* bare m-HfO2(-111) surface, surface O atom (bonded to 2 Hf, and to Zr of the adsorbate; level with the adsorbate-free surface's top heavy atom) beside the adsorbed product of the step Zr(NMe2)4 → Zr(NMe2)3* + NMe2*, coverage 0.76 per nm²: PBEsol ΔSCF on r2SCAN+rVV10 geometries (remark: its lab check passed, but had no case like this; the product may have lower forms) binding energy Eb of the oxygen 1s level with respect to the vacuum level of the surface without adsorbates (calibrated to one measured line) 535.50 eV, EB(O 1s) − EB(substrate O 1s) -0.15 eV
* a-SiO2 with OH coverage of 4.1 nm⁻², surface O atom (bonded to Si, and to Zr of the adsorbate; 0.2 Å below the adsorbate-free surface's top heavy atom; one of 3 alike) beside the adsorbed product of the step O-H* + (O)2Zr(NMe2)2* → (O)3Zr(NMe2)* + HNMe2 (earlier: Zr(NMe2)4 binds at O-H and loses NMe2 as HNMe2, then the grafted group loses NMe2 as HNMe2 to another O-H), coverage 0.69 per nm²: HSE06 ΔSCF on r2SCAN+rVV10 geometries (remark: its lab check passed, but had no case like this; one small patch, and a learned potential made the glass; the surface is metastable, as it has a lower form; the product may have lower forms) binding energy Eb of the oxygen 1s level with respect to the vacuum level of the surface without adsorbates (calibrated to one measured line) 536.89 eV, EB(O 1s) − EB(substrate O 1s) -1.28 eV